{"compound": "Ge2 Pd1 Si1 Sr1", "space_group": "I4mm", "method": "r2SCAN", "Si 3p PDOS per atom integrated over occupied states": 2.9, "occupied Si 3p band centre relative to E_F [eV]": -3.43}
{"compound": "Bi3 Nb1 O9 Ti1", "space_group": "I4mm", "method": "r2SCAN", "average atomic basin volume of bismuth from Bader analysis [Å3]": 18.1, "average atomic basin volume of titanium from Bader analysis [Å3]": 6.9, "average atomic basin volume of niobium from Bader analysis [Å3]": 8.6, "average atomic basin volume of oxygen from Bader analysis [Å3]": 12.7}
{"compound": "RbPb2NpCl8", "space_group": "P2/m", "method": "r2SCAN+U", "V/N [A^3/atom]": 34}
{"compound": "BaPdSn3", "space_group": "I4mm", "method": "r2SCAN", "average atomic basin volume of barium from Bader analysis [Å3]": 27.7, "average atomic basin volume of palladium from Bader analysis [Å3]": 24.4, "average atomic basin volume of tin from Bader analysis [Å3]": 28.2}
{"compound": "Ga1 Pt2 Rh1", "space_group": "Fmmm", "method": "r2SCAN", "CIE L*": 83, "a* value": -1, "CIELAB yellow-blue coordinate b*": -1, "chroma in the CIE L*a*b* colour space": 1}
{"compound": "In4 Li1 Zr3", "space_group": "P4/mmm", "method": "r2SCAN", "CIE L*": 75, "a* value": 2, "CIELAB yellow-blue coordinate b*": -1, "chroma in the CIE L*a*b* colour space": 2}
{"compound": "Cu2 Mo1 O12 Sr4 W1", "space_group": "P4/m", "method": "r2SCAN+U", "T_N [K]": 28, "magnetic ordering temperature in the mean-field approximation [K]": 63, "T_CW [K]": -82, "magnon band width [meV]": 41, "maximum magnon velocity v_max [km/s]": 33}
{"compound": "Ag2 K2 S4 Th1", "space_group": "C2/m", "method": "r2SCAN+rVV10", "average atomic basin volume of potassium from Bader analysis [Å3]": 21.2, "average atomic basin volume of silver from Bader analysis [Å3]": 19.2, "average atomic basin volume of thorium from Bader analysis [Å3]": 20.5, "average atomic basin volume of sulfur from Bader analysis [Å3]": 30.2}
{"compound": "Sc6Zn3Al", "space_group": "P21/m", "method": "r2SCAN", "ΔH_f [eV/atom]": -0.3}
{"compound": "As1 C2 Ti4", "space_group": "Cmcm", "method": "r2SCAN", "elastic constant C11 [GPa]": 366, "elastic constant C12 [GPa]": 113, "elastic constant C13 [GPa]": 106, "elastic constant C22 [GPa]": 287, "elastic constant C23 [GPa]": 149, "elastic constant C33 [GPa]": 318}
{"compound": "C4 Ni13 Sc4", "space_group": "Cmmm", "method": "r2SCAN", "real dielectric function ε_1(633 nm)": -2.0, "Im(ε) at 633 nm": 20}
{"compound": "Rb2RuOs3O12", "space_group": "R-3m", "method": "r2SCAN", "absolute value of the spin moment μ_S at the Ru site (SOC included) [μB]": 1.02, "absolute value of the spin moment μ_S at the Os site (SOC included) [μB]": 0.54}